According to PBE+D3(BJ), GaNbP2I2 in P2/m has a mass density of 5.522 g/cm³, an average distance from each atom to its closest neighbor of 2.563 Å, a cell length a of 6.103 Å, a length of lattice vector b of 3.663 Å, a unit-cell parameter c of 6.603 Å and an angle between the a and c axes of the conventional cell of 103.0 deg.
At the PBE level, a sheet of CuInSe2 shows an average in-plane Young's modulus Y_2D of 19.19 N/m.
According to PET-OMat-S (machine-learned potential), Ge6SSe2Te3 in C2/m (at 1.5 GPa) has a cell volume per atom of 24 A^3/atom.
According to optB88-vdW, ScInN2 in P4/mmm (remark: doubtful: the gap is so narrow that the bands may be inverted) has a harmonic mean of the directional hole effective masses of 0.539 m₀.
At the mBJ+SOC level, SnSi3C4 in P-43m (+0.5% biaxial strain in the (111) plane) shows an electron effective mass m* of 0.46 m₀.
At the PBE level, monoclinic ZnWO4 (+4.5% shear strain between [100] and [010]) shows an average distance from each atom to its closest neighbor of 1.887 Å, a shortest bond length from Zn to its first coordination sphere of 2.046 Å and a distance from zinc to the furthest atom in its first coordination sphere of 2.375 Å.
At the HSE06@PBE level, CaZrO2I2 in P4mm shows a calculated lowest direct band-gap energy E_dir of 3.583 eV.
At the PBE level, PbZrO3 in P4mm shows a calculated bandgap of 2.2 eV.